Computed values

formula	system	theory	minimum Si-Cu distance between adsorbate Si and surface Cu [Å]	minimum N-Cu distance between adsorbate N and surface Cu [Å]	minimum H-Cu distance between adsorbate H and surface Cu [Å]	largest change in silicon-nitrogen bond length on adsorption [Å]	largest change in carbon-nitrogen bond length on adsorption [Å]	largest change in silicon-hydrogen bond length on adsorption [Å]
SiH(NMe2)3 adsorbed on bare Cu(100)	coverage 0.99 per nm², intact	r²SCAN+rVV10	2.76	2.21	1.72	0.066	0.037	0.027